Computed values

thermal ALD of Rh on Rh(211) from Rh(C2H4)2(acac), then NH3, doses: 10 Pa for 2 s then 100 Pa for 10 s, with 5 s purges, acac: acetylacetonate
functional: a mean-field microkinetic model on r²SCAN+rVV10//rev-vdW-DF2 (worse than guessing on published processes)
remark: this model missed its lab check; every site acts as a step edge in the model; the model has no sink for the precursor's carbon, so any that stays limits growth; saturation is unsure, as dense layers rebuild the surface; the slab's lower magnetic state isn't used; self-limited growth
net GPC (Rh, 400 °C): 1.7 atoms/nm²